Crystal; Case; Method; Remark; Result
heavily carbon-doped InN (P63mc, 6.25% of the indium replaced, 2.0×10²¹ dopant atoms/cm³); neutral dopants repeated periodically, r2SCAN lattice constants of the undoped host, site symmetry m (Cs), SOC neglected; LAK on r2SCAN geometries; not checked against measurements; computed EC − EV of the undoped host 0.349 eV
BAs (space group F-43m) doped with Sn to 2.3×10²¹ cm⁻³ (6.25% substitution of B); periodically doped with neutral impurities, r2SCAN cell parameters from before doping, excluding SOC; TASK on r2SCAN geometries; not checked against measurements; computed EC − EV of the undoped host 1.574 eV
cubic BN (F-43m) doped with Zn on 1.56% of the B sites (1.3×10²¹ cm⁻³); periodically doped with neutral impurities, r2SCAN cell parameters from before doping, excluding SOC; HSE06 on r2SCAN geometries; not checked against measurements; computed EC − EV of the undoped host 5.786 eV
3C-SiC crystal (F-43m) with 1.5×10²¹ manganese atoms per cubic centimeter incorporated on 3.12% of its silicon sites; periodically doped with neutral impurities, r2SCAN cell parameters from before doping, excluding SOC; LAK on r2SCAN geometries; not checked against measurements; computed EC − EV of the undoped host 2.134 eV
heavily lead-doped ZnO (P63mc, 6.25% of the zinc replaced, 2.6×10²¹ dopant atoms/cm³); periodically doped with neutral impurities, r2SCAN cell parameters from before doping, excluding SOC; HSE06 on r2SCAN geometries; not checked against measurements; "computed EC − EV of the undoped host 2.514 eV; energy separation of filled and empty bands in the doped crystal at the calculated k-points 2.196 eV"
GaP (space group F-43m) doped with O to 1.5×10²¹ cm⁻³ (6.25% substitution of P); periodically doped with neutral impurities, r2SCAN cell parameters from before doping, excluding SOC; HSE06 on r2SCAN geometries; not checked against measurements; "computed EC − EV of the undoped host 2.263 eV; computed doped-minus-undoped band gap difference using the host-like band edges 0.244 eV"
4H polytype of SiC (P6₃mc) in which bismuth occupies 0.781% of the carbon sites (3.8×10²⁰ dopants per cm³); neutral impurity under periodic boundary conditions, hexagonal-layer site surrounded by 4 Si, site-symmetry group 3m, cell held at the undoped r2SCAN lattice, without spin-orbit coupling; r2SCAN; not checked against measurements; computed EC − EV of the undoped host 2.605 eV
4H-SiC (P63mc) with S on 6.25% of the Si sites (3.0×10²¹ cm⁻³); periodic array of neutral dopants, site beside 4 C (quasi-cubic), at the undoped r2SCAN lattice, site symmetry m, no spin-orbit coupling; LAK on r2SCAN geometries; not checked against measurements; computed EC − EV of the undoped host 3.008 eV
GaAlAs2 (P-4m2) with a substitutional O concentration of 6.8×10²⁰/cm³ (3.12% of As lattice sites); long-range-ordered alloy, q = 0 dopant with periodic images, r2SCAN lattice of the undoped host, site point group m, no SOC; r2SCAN; not checked against measurements; computed EC − EV of the undoped host 1.448 eV
InSb (F-43m) with Pb replacing 3.12% of the In atoms (4.5×10²⁰ cm⁻³); neutral dopant repeated periodically, cell clamped at the dopant-free r2SCAN+rVV10 lattice, SO coupling ignored; LAK on r2SCAN geometries; not checked against measurements; computed EC − EV of the undoped host 0.346 eV
SiGe (F-43m) with Se replacing 1.56% of the Ge atoms (3.7×10²⁰ cm⁻³); chemically ordered alloy, periodic neutral impurities, r2SCAN lattice of the undoped host, spin-orbit coupling neglected; r2SCAN; not checked against measurements; computed EC − EV of the undoped host 0.774 eV